First-principles data

Compound, Case, Theory, Remark, Result
"methylated a-SiO2 slab modeling SiOCH, bearing 2.8 Si-CH3 groups and 1.4 OH groups per nm²", "reaction O-H* + Ru(EtCp)(dmpd) → O-Ru(EtCp)* + Hdmpd (Ru(EtCp)(dmpd) = (2,4-dimethylpentadienyl)(ethylcyclopentadienyl)ruthenium) at a full inhibitor layer of bis(dimethylamino)dimethylsilane (bound by SiMe2(NMe2)2 + H* → SiC4H12N* + C2H7N; 0.7 per nm²), in-plane cell area 1.45 nm², pressure of the gas 10 Pa", transition-state theory on rev-vdW-DF2//r2SCAN+rVV10, "not checked against measurements; a spectator ligand has slipped on or left its metal; from a constrained structure, not a true saddle; one patch of a glass that a learned potential made; the slab may have a lower form; the top may be a constrained point on the way into the layer; with estimated vibrations", "log10 of the net rate per site in s⁻¹, ignoring competing reactions (350 °C) -11.3"
a-HfO2 (6.7 OH nm⁻²) bearing Mo(cht)(CO)2* from Mo(cht)(CO)3 → Mo(cht)(CO)2* + CO, "reaction Mo(cht)(CO)2* + H2 → MoH(CO)2(cht·H)*, in-plane cell area 1.19 nm², pressure of the gas 10 Pa", transition-state theory on HSE06-D3(BJ)//r2SCAN+rVV10, "not checked against measurements; a barrierless path may exist; a lower path may exist; one patch of a glass that a learned potential made; the precursor's own reaction is doubtful; the product can fall back, so it assumes a further step that takes 1 s; the reference surface relaxed to a lower form; the saddle may be that of another motion; the surface rearranged as it relaxed", "log10 of the net rate per site in s⁻¹, ignoring competing reactions (150 °C) -14.0; log10 of the net rate per site in s⁻¹, ignoring competing reactions (250 °C) -13.3; log10 of the net rate per site in s⁻¹, ignoring competing reactions (350 °C) -12.9; log10 of the net rate per site in s⁻¹, ignoring competing reactions (450 °C) -12.6"
W(110) (clean surface), "reaction Mo(NtBu)2(NMe2)2 → Mo(NtBu)2(NMe2)* + NMe2* (Mo(NtBu)2(NMe2)2 = bis(tert-butylimido)bis(dimethylamido)molybdenum) at a full inhibitor layer of aniline (bound by aniline → C6H6N* + ½ H2; 2.7 per nm²), less one molecule per cell,, in-plane cell area 1.48 nm², pressure of the gas 10 Pa", transition-state theory on r2SCAN+rVV10, "not checked against measurements; an unconfirmed saddle; the product can fall back, so it assumes a further step that takes 1 s; with estimated vibrations", "log10 of the net rate per site in s⁻¹, ignoring competing reactions (150 °C) -3.8; log10 of the net rate per site in s⁻¹, ignoring competing reactions (250 °C) -5.9; log10 of the net rate per site in s⁻¹, ignoring competing reactions (350 °C) -8.1"
bare (100) face of TiN, "reaction HfCl4 → HfCl3* + Cl* at a full inhibitor layer of ethanol (bound by EtOH → C2H5O* + ½ H2; 6.7 per nm²), in-plane cell area 1.78 nm², pressure of the gas 10 Pa", transition-state theory on r2SCAN+rVV10, "not checked against measurements; from a constrained structure, not a true saddle; the top is only an upper limit; the top may be a constrained point on the way into the layer; with estimated vibrations", "log10 of the net rate per site in s⁻¹, ignoring competing reactions (150 °C) -8.5; log10 of the net rate per site in s⁻¹, ignoring competing reactions (250 °C) -7.1; log10 of the net rate per site in s⁻¹, ignoring competing reactions (350 °C) -6.2"
Cu(111) (clean surface), "reaction HfCp2Me2 → HfC11H13* + CH3* (HfCp2Me2 = bis(cyclopentadienyl)dimethylhafnium) at a full inhibitor layer of pyridine (bound by pyridine → C5H4N* + ½ H2; 4.7 per nm²), in-plane cell area 1.48 nm², pressure of the gas 10 Pa", transition-state theory on optB88-vdW//r2SCAN+rVV10, "not checked against measurements; a structure isn't fully relaxed; a surface atom is drawn up, over an unknown barrier; from a constrained structure, not a true saddle; the final products' energy is unknown; the inhibitors move aside, over an unknown barrier; with estimated vibrations", "log10 of the net rate per site in s⁻¹, ignoring competing reactions (150 °C) -50.6; log10 of the net rate per site in s⁻¹, ignoring competing reactions (250 °C) -41.3; log10 of the net rate per site in s⁻¹, ignoring competing reactions (350 °C) -35.0"
ruthenium (0001) surface with an ordered (2×2) oxygen adlayer in hcp hollows at 1/4 monolayer coverage, "reaction Ru(EtCp)2 → C14H17Ru* + H* (by C-H scission, with the H going to the surface's O; Ru(EtCp)2 = bis(ethylcyclopentadienyl)ruthenium) at a full inhibitor layer of (dimethylamino)trimethylsilane (bound by SiMe3(NMe2) → SiC3H9* + C2H6N*; 1.1 per nm²), in-plane cell area 1.76 nm², pressure of the gas 10 Pa", transition-state theory on optB88-vdW//r2SCAN+rVV10, "not checked against measurements; from a constrained structure, not a true saddle; the inhibitors move aside, over an unknown barrier; the product can fall back, so it assumes a further step that takes 1 s; with estimated vibrations", "log10 of the net rate per site in s⁻¹, ignoring competing reactions (150 °C) -22.6; log10 of the net rate per site in s⁻¹, ignoring competing reactions (250 °C) -21.0; log10 of the net rate per site in s⁻¹, ignoring competing reactions (350 °C) -19.8"